AMSET (on r2SCAN's bands) predicts that AgCd2AlS4 (Pmn21) (light: 638, lifetime: 1, gap: HSE06, bands: semilocal) has an electron drift mobility in the PV cell of 174.2 cm² V⁻¹ s⁻¹ and a hole mobility in the cell of 7.3 cm² V⁻¹ s⁻¹.
AMSET (on r2SCAN's bands) predicts that gamma-B has an electron drift mobility in the PV cell of 489.8 cm² V⁻¹ s⁻¹ and a hole mobility in the cell of 292.1 cm² V⁻¹ s⁻¹.
AMSET (on r2SCAN's bands) gives Sc$_3$InS$_6$ (R3, #146) an electron drift mobility in the PV cell of 25.0 cm² V⁻¹ s⁻¹ and a hole mobility in the cell of 33.8 cm² V⁻¹ s⁻¹.
AMSET (on r2SCAN's bands) predicts that Bi2InSe4I (C2/m) (light: 638, lifetime: 1, gap: HSE06, bands: semilocal, shift: -0.088) (remark: with an input set by hand) has an electron drift mobility in the PV cell of 54.1 cm² V⁻¹ s⁻¹ and a hole mobility in the cell of 5.9 cm² V⁻¹ s⁻¹.
AMSET (on r2SCAN's bands) gives ScAsTe (Pnma, #62) an electron drift mobility in the PV cell of 305.9 cm² V⁻¹ s⁻¹ and a hole mobility in the cell of 372.2 cm² V⁻¹ s⁻¹.
AMSET (on r2SCAN's bands) predicts that GaAlTeS2 (Cmc21) has an electron drift mobility in the PV cell of 98.3 cm² V⁻¹ s⁻¹ and a hole mobility in the cell of 59.3 cm² V⁻¹ s⁻¹.
AMSET (on r2SCAN's bands) predicts that MgZnTe$_2$ (Pmn2$_1$, #31) has an electron drift mobility in the PV cell of 325.9 cm² V⁻¹ s⁻¹ and a hole mobility in the cell of 38.4 cm² V⁻¹ s⁻¹.
AMSET (on r2SCAN's bands) gives In$_3$AsP$_2$ (Cc, #9) an electron drift mobility in the PV cell of 4538.2 cm² V⁻¹ s⁻¹ and a hole mobility in the cell of 159.9 cm² V⁻¹ s⁻¹.
AMSET (on r2SCAN's bands) gives Bi$_3$SbS$_6$ (P2$_1$/m, #11) an electron drift mobility in the PV cell of 36.5 cm² V⁻¹ s⁻¹ and a hole mobility in the cell of 5.9 cm² V⁻¹ s⁻¹.
AMSET (on r2SCAN's bands) gives Ga4SbAs3 (P-43m) an electron drift mobility in the PV cell of 11874 cm² V⁻¹ s⁻¹ and a hole mobility in the cell of 393.2 cm² V⁻¹ s⁻¹.
AMSET (on r2SCAN's bands) gives Ag$_2$InGaTe$_2$Se$_2$ (C2, #5) an electron drift mobility in the PV cell of 1136.9 cm² V⁻¹ s⁻¹ and a hole mobility in the cell of 56.6 cm² V⁻¹ s⁻¹.
AMSET (on r2SCAN's bands) predicts that SrSiN2 (P21/c) has an electron drift mobility in the PV cell of 40.3 cm² V⁻¹ s⁻¹ and a hole mobility in the cell of 9.5 cm² V⁻¹ s⁻¹.
AMSET (on r2SCAN's bands) gives Er$_3$ScS$_6$ (P2$_1$/m, #11) an electron drift mobility in the PV cell of 20.7 cm² V⁻¹ s⁻¹ and a hole mobility in the cell of 26.7 cm² V⁻¹ s⁻¹.
AMSET (on r2SCAN's bands) predicts that KSmO$_2$ (R-3m, #166) has an electron drift mobility in the PV cell of 29.1 cm² V⁻¹ s⁻¹ and a hole mobility in the cell of 4.6 cm² V⁻¹ s⁻¹.
AMSET (on r2SCAN's bands) gives Ge2SeS (Pmc21) an electron drift mobility in the PV cell of 100.1 cm² V⁻¹ s⁻¹ and a hole mobility in the cell of 24.8 cm² V⁻¹ s⁻¹.
AMSET (on r2SCAN's bands) gives Cs2AgNbS4 (Fddd) an electron drift mobility in the PV cell of 0.9 cm² V⁻¹ s⁻¹ and a hole mobility in the cell of 1.6 cm² V⁻¹ s⁻¹.
AMSET (on r2SCAN's bands) gives InAl$_4$Sb$_5$ (Imm2, #44) an electron drift mobility in the PV cell of 480.0 cm² V⁻¹ s⁻¹ and a hole mobility in the cell of 433.6 cm² V⁻¹ s⁻¹.
AMSET (on r2SCAN's bands) predicts that Sc2Se2S (C2/m) has an electron drift mobility in the PV cell of 59.7 cm² V⁻¹ s⁻¹ and a hole mobility in the cell of 57.3 cm² V⁻¹ s⁻¹.
AMSET (on r2SCAN's bands) gives ZnBe2Te3 (Imm2) (light: lamp, lifetime: 1, gap: HSE06, bands: semilocal) an electron drift mobility in the PV cell of 154.2 cm² V⁻¹ s⁻¹ and a hole mobility in the cell of 150.9 cm² V⁻¹ s⁻¹.
AMSET (on r2SCAN's bands) predicts that Cu$_2$InAlSe$_4$ (I-4, #82) has an electron drift mobility in the PV cell of 936.3 cm² V⁻¹ s⁻¹ and a hole mobility in the cell of 27.8 cm² V⁻¹ s⁻¹.
AMSET (on r2SCAN's bands) predicts that La3CuSiS7 (P63) has an electron drift mobility in the PV cell of 10.6 cm² V⁻¹ s⁻¹ and a hole mobility in the cell of 2.2 cm² V⁻¹ s⁻¹.
AMSET (on r2SCAN's bands) gives Sr$_3$Ga$_2$O$_6$ (I4/mmm, #139) an electron drift mobility in the PV cell of 64.0 cm² V⁻¹ s⁻¹ and a hole mobility in the cell of 11.6 cm² V⁻¹ s⁻¹.
AMSET (on r2SCAN's bands) predicts that NaSi2N3 (Cmc21) has an electron drift mobility in the PV cell of 262.5 cm² V⁻¹ s⁻¹ and a hole mobility in the cell of 24.7 cm² V⁻¹ s⁻¹.
AMSET (on r2SCAN's bands) predicts that NaSrAsS4 (Ama2) has an electron drift mobility in the PV cell of 15.6 cm² V⁻¹ s⁻¹ and a hole mobility in the cell of 5.4 cm² V⁻¹ s⁻¹.